Calculated properties

compound & case & functional & remark & hafnium partial atomic charge (IAO scheme, ground state) [e] \\
\hline
HfO$_2$ film on the GaN(0001) substrate & Hf atom (bonded to 4 O at 2.04 to 2.15 Å and 2 N at 2.37 to 2.41 Å; 3.1 Å from the defect's centre; 0.9 Å into the amorphous HfO2 from the interface at the N face (000-1) of GaN) at an N dangling bond (backed by three Ga) (charge 0; spin moment 1 μB; 1.2 Å into the GaN from the interface at the N face (000-1) of GaN) in a stack & HSE06 & one small model of the interface & 1.58 \\
a-HfO$_2$-coated WS$_2$ monolayer & Hf atom (bonded to 6 O at 1.96 to 2.30 Å; 1.9 Å from the defect's centre; 2.2 Å into the amorphous HfO2 from the interface) at an O vacancy (charge +2; 1.1 Å into the amorphous HfO2 from the interface) in a stack & HSE06 on HSE06+D3(BJ) geometries & one small model of the interface; atoms move off their sites; the defect has rebonded away from its first site & 1.61 \\
monoclinic HfO$_2$(001) slab supported on non-crystalline SiO$_2$ & Hf atom (bonded to 6 O at 1.92 to 2.22 Å; 4.0 Å from the defect's centre; 1.7 Å into the monoclinic HfO2 from the interface) at interstitial H (charge +1; 0.5 Å into the amorphous SiO2 from the interface) in a stack & HSE06 & one small model of the interface & 1.51 \\
o-Hf$_{0.5}$Zr$_{0.5}$O$_2$(100) on a-SiO$_2$ & Hf atom (bonded to 6 O at 1.93 to 2.52 Å; 2.4 Å from the defect's centre; 1.4 Å into the orthorhombic Hf0.5Zr0.5O2 from the interface) at an O vacancy (charge +2; 0.4 Å into the orthorhombic Hf0.5Zr0.5O2 from the interface) in a stack & HSE06 & one small model of the interface; the alloy is an ordered stand-in & 1.54 \\
Si(001)–HfO$_2$ interface & Hf atom (bonded to 5 O at 1.96 to 2.15 Å; 3.7 Å from the defect's centre; 2.3 Å into the amorphous HfO2 from the interface) at a Si vacancy (charge 0; 0.4 Å into the Si from the interface) in a stack & HSE06 & one small model of the interface & 1.54 \\